r²SCAN run on Sr3Ti2GeO9 (P-3m1) finished: atomic volume = 11.6 Å³/atom
LDA run on cubic TiRh7 (#225) finished: atomic volume = 13.4 Å³/atom
HSE06 run on orthorhombic NiPdCu8In2 (#71) finished: atomic volume = 13.7 Å³/atom
HSE06 run on Cs3TlF4 (R3m) finished: atomic volume = 27.4 Å³/atom
r²SCAN run on AuGeAs2 (C2/m), -0.75% biaxial strain in the (010) plane finished: atomic volume = 20.0 Å³/atom
PET-OMat-S (machine-learned potential) run on rhombohedral Cu3Te2 (#155) finished: atomic volume = 20.0 Å³/atom
r²SCAN run on Mg2SSe (P3m1) finished: atomic volume = 24.3 Å³/atom
rVV10 run on trigonal PtTa2S3Se3 (#156) finished: atomic volume = 21.5 Å³/atom
PBEsol run on monoclinic VNbW2C2 (#6) finished: atomic volume = 12.3 Å³/atom
OFR2 run on rhombohedral Hf2In2N (#166) finished: atomic volume = 18.3 Å³/atom
vdW-DF-C09 run on rhombohedral ordered Cd0.5Hg0.5S (#160) finished: atomic volume = 25.4 Å³/atom
r2SCAN+D3(BJ)-ATM run on stannite Ag2ZnSiS4 finished: atomic volume = 20.5 Å³/atom